First-principles data

alpha-Ga2O3 (R-3c), Au substituting for Ga, 25% Au; r2SCAN meta-GGA; total spin moment per cell: 2 μB; maximum spin magnetic moment on a single atom: 0.891 μB
HgZnS2 (R3m), neutral Zn-on-Hg antisite, 28-atom cell; GW (G0W0 from r²SCAN); calculated maximum gap around the Fermi energy: 1.184 eV; calculated highest occupied to lowest unoccupied eigenvalue gap: 1.184 eV
Pb2CdSTe2 (P-3m1), (11-20) surface, 10.8 Å film; HSEsol; conduction band minimum below the vacuum level: 3.68 eV
Ti2Hf2MoC5 (R-3m), V substituting for Hf, 1 in 8; PET-MAD-S 1.6 (machine-learned potential); ΔE_sub: 1.16 eV
Ag₂Cu₅ (#139), (100) face, film thickness 6.9 Å; r2SCAN meta-GGA; surface energy per unit area: 1.48 J m⁻²
Ag₂SnTe₃ (#43), (010) face, film thickness 20.3 Å; HISS; conduction band minimum below the vacuum level: 4.75 eV
Pt₂ScSi₂ (#129), substitutional Sb impurity at the Si site (SbSi) (4-fold site), substitution level 1/16; vdW-DF2 (remark: doubtful: it includes the strain energy of another functional's geometry); ΔE_sub: 1.71 eV
CaMgAsO4F (C2/c), P substituting for O (3-fold site), 12.5% P; GAM; total spin moment per cell: 1 μB; maximum spin magnetic moment on a single atom: 0.368 μB